| Crystal | Symmetry | Method | Remark | Cell volume per atom [Å³ per atom] |
|---|---|---|---|---|
| Cd3S2Se | C2/m | PET-MAD-S 1.6 (machine-learned potential) | - | 21.1 |
| double perovskite Cs₂AgInF₆ | - | PW91 | - | 19.5 |
| intermetallic Co₂PtNi | Pmmm | PET-OMat-S (machine-learned potential) | - | 12.2 |
| iron platinum zinc boride (FePt₆Zn₅B₃) | Cmcm | DFT-PBE | - | 13.5 |
| CuGeO₂ | P4/nmm | rVV10 | - | 13.9 |
| intermetallic RuCo | R3̄m | DFT-PBEsol | not the ground state | 11.9 |
| intermetallic MgY₂NiAg | Cmmm | BLYP | - | 23.2 |
| barium telluride (BaTe₃) | P4̄2₁m | DFT-PBE | - | 35.9 |